{"formula": "ScTaCo₂Bi₂", "sg": "Pmn2₁, orthorhombic", "xc": "r²SCAN", "unit-cell edge length a [Å]": 4.310, "length of lattice vector b [Å]": 8.635, "c-axis lattice parameter [Å]": 6.106, "ρ [g/cc]": 11.13, "nearest-neighbor distance averaged over all atoms [Å]": 2.546, "separation of the closest pair of atoms [Å]": 2.421}
{"formula": "ScZrSe", "sg": "P4/nmm, tetragonal", "xc": "GGA-PBEsol", "minimum optical phonon frequency ω_min at the Γ point (imaginary modes negative) [1/cm]": 91.29}
{"formula": "NbPd8", "sg": "I4/mmm", "case": "(100) surface, 4.1 Å film", "xc": "GGA-PBEsol", "DOS within ~0.2 eV of E_F [states/eV per atom]": 1.377}
{"formula": "Ti2CuAl3", "sg": "P63/mmc", "xc": "SevenNet-0 (machine-learned potential)", "single-crystal elastic constant C44 [GPa]": 42.44, "highest Gamma-point phonon wavenumber of the calculated cell [1/cm]": 487.4, "VRH Poisson's ratio": 0.321, "polycrystalline longitudinal sound velocity [km/s]": 6.581, "transverse elastic wave velocity in the polycrystal [km/s]": 3.378, "θ_D from elastic constants [K]": 453.1}